Computed values

Calculations on tantalum niobium molybdenum phosphide (TaNbMoP3) in Amm2 (+2% uniaxial strain along [100]) with DFT (PBEsol) yield a density of states within about 0.4 eV of the Fermi level of 0.358 states/eV per atom, an energy relative to the unstrained cell of 5.645 meV/atom and a uniaxial stress, positive in tension of 6.098 GPa.
With LDA (VWN), we obtain for fcc Ni a magnetic moment of 0.61 μB/atom. In the lab, it shows a saturation moment per atom of 0.606 μB (extrapolated to 0 K).
With DFT (PBEsol), we obtain for indium vanadium oxide (InVO3) in R3c (-3.6% uniaxial strain along [0001], other dimensions held) a mean distance to the nearest neighbour of 1.983 Å, a shortest distance from O to its first shell of neighbours of 1.954 Å and a longest distance from O to its first shell of neighbours of 2.342 Å.
With PET-OMat-S (machine-learned potential), we obtain for intermetallic SnAl2 in P6_222 a volume of 21.3 Å³/atom.
With DFT (PBEsol), we obtain for titanium palladium germanide (TiPdGe2) in Pmn2_1 (+2.25% shear strain between [001] and [100]) a theoretical band gap of 0.00 eV.
With LAK, we obtain for intermetallic Ni3Pd3InSn in Pmm2 (remark: doubtful: it includes the strain energy of another functional's geometry) a formation energy of 0.17 eV/atom.
Calculations on In2Al4N5Sb in P3m1 (+2% biaxial strain in the (0001) plane, other dimensions held) with rev-vdW-DF2 yield a mean distance to the nearest neighbour of 2.043 Å, a shortest distance from Sb to its first shell of neighbours of 2.779 Å and a longest distance from Sb to its first shell of neighbours of 2.779 Å.
With DFT (PBE), we obtain for Ta2Nb2CN3 in P-6m2 (+1.6% biaxial strain in the (0001) plane) a mean in-plane stress, positive in tension of 5.327 GPa.
With PBE0, we obtain for HfZr3O8 in Pmmm a theoretical smallest direct gap of 5.768 eV.
With DFT (PBEsol), we obtain for Sn2GeC in P-4m2 (remark: without LO-TO splitting) a highest zone-center phonon of 474 cm-1.
With PET-OMat-S (machine-learned potential), we obtain for cobalt nickel silicide (Co2NiSi6) in P-3m1 (+3.6% shear strain between [1-100] and [11-20]) an energy relative to the unstrained cell of 3.217 meV/atom and a shear stress of 2.164 GPa.
With r2SCAN meta-GGA, we obtain for Rb2BiPb3 in R-3m a formation energy of -0.31 eV/atom.
With DFT (PBEsol), we obtain for intermetallic MgAu in R-3m a density of 9.934 g/cm³, a mean distance to the nearest neighbour of 2.789 Å, a lattice constant a of 3.195 Å, a lattice constant c of 12.55 Å and a mean distance from the Au site to its 12 nearest neighbours of 2.992 Å.
With SevenNet-l3i5 (machine-learned potential), we obtain for magnesium zinc oxide (Mg4ZnO5) in I4/mmm a formation energy of -2.42 eV/atom.
With revTPSS, we obtain for a two-dimensional structure of HfZrN2Cl2 a theoretical band gap of 2.15 eV.
With r2SCAN meta-GGA, we obtain for strontium hafnium oxide (SrHfO3) in P4/mbm (-0.75% uniaxial strain along [110]) a mean transverse strain of 0.128 %.
With HSE06 hybrid DFT, we obtain for a sheet of Ge2MoCrTe6 (+1% uniaxial strain in its plane, at right angles to a shortest lattice vector) a largest spin moment on one atom of 3.381 μB.
With PBE+D3(BJ), we obtain for NbSSe in R3m a density of states within about 0.2 eV of the Fermi level of 0.854 states/eV per atom and a mean Fermi velocity of 2.476 10⁵ m/s.
Calculations on sodium titanium manganese oxide (Na2Ti7Mn2O19) in C2/m with PBE+U yield a volume of 11.7 Å³/atom.
Calculations on hafnium cobalt palladium silicide (HfCoPdSi2) in I-4m2 with MACE-MPA-0 (machine-learned potential) yield a formation energy of -0.71 eV/atom.
Calculations on calcite-type ScBO3 in R-3c with SCAN yield a hole mass (harmonic mean over directions) of 1.728 m_e.
Calculations on Sb2POBr in P4/nmm with DFT (PBEsol) yield a formation energy of -0.62 eV/atom.
With PBEsol+D3, we obtain for SnSSe in Cm (Cm order with 42% unlike pairs) (remark: doubtful: it includes the strain energy of another functional's geometry) an energy relative to the Cm order with 50% unlike pairs of 0.600 meV/atom.
Calculations on GeSi9 in I-4m2 with DFT (PBE) yield a shear modulus (Hill average) of 61.09 GPa, a Young's modulus (Hill average) of 148.1 GPa, an elastic constant C11 of 174.9 GPa, an elastic constant C12 of 28.50 GPa and an elastic constant C13 of 54.52 GPa.